- TiCrN2 (titanium chromium nitride) in #123, (110)-oriented surface, 4.2 Å thick layer: r2SCAN magnetic moment 0.70 μB per atom
- Mn2GaB in Pmn21, (010) surface, 19.4 Å film: PBEsol magnetic moment 0.98 μB per atom